Calculated properties

monoclinic Hf1 Si2 Ti1 in P21/m, strained +3.38% in shear between [010] and [100] by r²SCAN => near-Fermi-level density of states (DOS, window half-width ≈ 0.2 eV) 0.256 states/eV per atom
orthorhombic Au2 In1 in Amm2, (001) biaxial strain, ε = +1.5% by GGA-PBE => unit cell dimension a 4.462 angstrom, length of lattice vector b 3.397 angstrom, c lattice constant 15.99 angstrom, ρ 13.94 g/cm³, nearest-neighbor distance averaged over all atoms 2.892 angstrom, minimum first-shell distance around Au 2.865 angstrom
tetragonal Mg1 O2 Sn1 in I4mm by PBE+D3(BJ) (remark: without LO-TO splitting) => highest optical phonon frequency at Γ 570 1/cm
trigonal F6 In1 Na1 Ni1 in P321 by PBE+U => unit cell dimension a 9.323 angstrom, c lattice constant 4.786 angstrom
rhombohedral Ga1 O3 Sc1 in R3c by GGA-PBEsol => formation energy per atom -2.76 eV atom⁻¹
trigonal Hf3 Mo1 N6 Nb2 in P-3m1 by MACE-MPA-0 (machine-learned potential) => elastic stiffness c44 143.0 GPa, ν (Hill average) 0.339, polycrystalline longitudinal elastic wave velocity v_l 5.951 km/s, polycrystalline shear wave velocity 2.940 km/s, Debye temperature Θ_D from the average sound velocity 437.8 K
tetragonal As1 Ga4 P3 in I-42m by GGA-PBEsol => polycrystalline shear wave velocity 3.362 km/s, Debye temperature Θ_D from the average sound velocity 404.4 K
trigonal Cu1 O2 Sc1 in P3m1 by r²SCAN => calculated bandgap energy 1.67 eV; vs experiment: Cu1 O2 Sc1 (phase not stated): optical gap 3.3 eV
trigonal Al1 Ga2 N1 P2 in P3m1, (11-20) biaxial strain, ε = -0.5% by GGA-PBEsol => out-of-plane strain ε_⊥ for the (11-20) orientation 0.406 %
rhombohedral As1 In2 Sb1 in R3m, +1% strain applied along the [1-100] axis by GGA-PBEsol => mean atomic volume 31.5 Å^3/atom
AgPdSn in I4/mmm by GGA-PBEsol => formation energy per atom -0.29 eV atom⁻¹
rhombohedral As1 Cl1 Ta1 in R3m, at 0.5 GPa by PBE+D3(BJ) => volume change -1.034 %